Crystal & Space group & System & Method & Result \\
\hline
AlLa$_{3}$ & I4/mmm, #139 & - & PET-OMAD-S (machine-learned potential) & mean atomic volume 28.8 Å3/atom \\
BrCl$_{3}$Sn & Pmn2$_{1}$, #31 & under 1.5 GPa & HSE06+D3 & lowest zone-centre optic mode frequency (negative when imaginary) 35.63 cm⁻¹ \\
GeO$_{4}$Sr$_{2}$ & I4/mmm, #139 & - & rigid-ion Morse (force field) & mean atomic volume 13.1 Å3/atom \\
SiZn$_{2}$ & Fm-3m, #225 & - & LDA & lowest zone-centre optic mode frequency (negative when imaginary) 138.0 cm⁻¹ \\
SSe$_{5}$Zn$_{6}$ & P3m1, #156 & - & r²SCAN & reciprocal of the direction-averaged inverse hole effective mass 0.364 mₑ \\
HfPt$_{2}$Si$_{2}$ & I4/mmm, #139 & - & GGA-PBEsol & density of states within about 0.2 eV of the Fermi energy 0.612 states/eV per atom \\
ordered Ga$_{0.25}$Al$_{0.75}$As$_{0.75}$Sb$_{0.25}$ & P3m1, #156 & under biaxial strain of -1.2% in the (0001) plane & GFN1-xTB (tight binding) & strain energy per atom 2.753 meV atom⁻¹; mean in-plane normal stress in the tension-positive convention -1.617 GPa \\
AuBaSbSr & F-43m, #216 & - & GGA-PBEsol & formation energy -0.91 eV atom⁻¹ \\